With HSE, we obtain for B3InN4 (No. 6) a formation energy of -0.47 eV/atom.